DFT results

wurtzite CdS (P63mc) by DFT-PBEsol → elastic stiffness constant C33 88.86 GPa, elastic stiffness constant C44 13.58 GPa, Poisson's ratio (Voigt–Reuss–Hill average) 0.379, polycrystalline longitudinal elastic wave velocity v_l 4.101 km/s, S-wave velocity of the polycrystalline material 1.812 km/s, Θ_D (elastic) 208.0 K; vs experiment: C33 = 91.83 GPa (wurtzite, single crystal, 300 K, adiabatic), C44 = 15.3 GPa (greenockite, single crystal, 298 K, constant electric field), Poisson's ratio = 0.38 (hexagonal, 293 K, polycrystal average from single-crystal data), longitudinal speed of sound = 4.25 km/s (single crystal, low temperature, resonant Brillouin scattering), transverse speed of sound = 1.79 km/s, Debye temperature = 215 K (hexagonal)